DFT results

compound; symmetry; functional; remark; highest phonon wavenumber at q = 0 (without LO–TO splitting) [cm-1]
monoclinic Ga3AlP3Sb; Cm; DFT-HSE06; without LO-TO splitting; 418